r2SCAN+rVV10//rev-vdW-DF2 gives the reaction C2H2* → CHC* + H* on Al-terminated θ-CuAl2(001) precovered with 13.7 O per nm² (1.46 nm² cell) (remark: the same calculation in rev-vdW-DF2 missed its lab check on clean surfaces' barriers; the layer has a lower arrangement that the search missed; the surface itself rearranges; counts from the reactant's rearranged layer; may include a further rebuilding of the surface) a transition-state energy relative to the gas-phase reactant of 0.27 eV and a transition-state energy relative to that on the clean surface, both referenced to the gas phase of 1.02 eV.
RPBE//rev-vdW-DF2 predicts that H transfer to the surface (SiHCl3* → SiCl3* + H*) on the Si-terminated CoSi2(111) slab with a preadsorbed Cl layer of 9.0 atoms nm⁻² (1.12 nm² cell) (remark: the barrier may be too high, as the path starts above the reactants' lowest state; the surface itself rearranges; the layer rearranges into a higher form than its reference, and a lower one may exist; may include a further rebuilding of the surface) has a transition-state energy relative to the gas-phase reactant of 4.48 eV and a transition-state energy relative to that on the clean surface, both referenced to the gas phase of 3.54 eV.
r2SCAN+rVV10//rev-vdW-DF2 predicts that the reaction SiCl2I2* → SiClI2* + Cl* on Si-terminated tetragonal MoSi2(112) (remark: the same calculation in rev-vdW-DF2 missed its lab check; the path may rise further; the barrier may be far too high, as the path may not begin at the reactant's lowest pose; only an estimate, as no saddle converged) has a transition-state energy relative to the gas-phase reactant of -0.30 eV.
RPBE//rev-vdW-DF2 predicts that the reaction SiHBr3* → SiBr3* + H* on Si-terminated C49-TiSi2(021) (axes a < c < b) has a transition-state energy relative to the gas-phase reactant of 0.65 eV.
RPBE//rev-vdW-DF2 gives Cp ligand loss from Al(CH3CH(CH2)CH3)2(Cp)* to give Al(CH3CH(CH2)CH3)2* and adsorbed Cp on the Al/Sc-terminated (111) surface of Al3Sc a transition-state energy relative to the gas-phase reactant of 0.43 eV.
RPBE//rev-vdW-DF2 gives the elementary step NH3* → NH2* + H* on Br-covered Mo(110) with 6.2 preadsorbed Br atoms per nm² (1.12 nm² cell) (remark: any barrier to entering the layer is left out) a transition-state energy relative to the gas-phase reactant of 0.60 eV.
rev-vdW-DF2 predicts that SiCl3OC(CH3)(CHC(CH3)(O))_ads → acac_ads + SiCl3_ads on PtSi(011) (Si termination, b < a < c) (acac: acetylacetonate) (remark: this method missed its lab check; only an estimate, as no saddle converged) has a transition-state energy relative to the gas-phase reactant of -1.22 eV.
rev-vdW-DF2 predicts that the reaction Ru(C6H6)(chd)* → Ru(chd)* + C6H6* on Ru(0001) precovered with 1.3 chd per nm² (1.59 nm² cell, chd: 1,3-cyclohexadiene) (remark: this method missed its lab check on clean surfaces' barriers; the search may have missed a lower arrangement of the layer; the path may rise further; any barrier to entering the layer is left out; only an estimate, as no saddle converged) has a transition-state energy relative to the gas-phase reactant of -0.29 eV.
RPBE//rev-vdW-DF2 gives the reaction Mo((CH3)3CN)2(N(CH3)2)2* → Mo(CH3C(CH2)(CH3)N)((CH3)3CN)(N(CH3)2)2* + H* on Si-terminated Mo3Si(110) a transition-state energy relative to the gas-phase reactant of 1.88 eV.
optB88-vdW//rev-vdW-DF2 predicts that the reaction SiH2Cl2* → SiH2Cl* + Cl* on Co/Si-terminated CoSi(100) precovered with 8.5 Cl per nm² (1.17 nm² cell) (remark: the same calculation in rev-vdW-DF2 missed its lab check on clean surfaces' barriers; the layer rearranges into a higher form than its reference, and a lower one may exist) has a transition-state energy relative to the gas-phase reactant of 2.89 eV.
r2SCAN+rVV10//rev-vdW-DF2 predicts that O2* → 2 O* on Cp-precovered Rh(111) (1.9 Cp/nm²) (1.57 nm² cell) (remark: the same calculation in rev-vdW-DF2 missed its lab check on clean surfaces' barriers; any barrier to entering the layer is left out; the slab's lower magnetic state isn't used) has a transition-state energy relative to the gas-phase reactant of -1.81 eV.
rev-vdW-DF2 predicts that the reaction Ni(acac)2* → Ni(acac)* + acac* on Ni/Si-terminated NiSi(111) (acac: acetylacetonate) (remark: this method missed its lab check; DFT didn't follow the whole path) has a transition-state energy relative to the gas-phase reactant of -2.42 eV.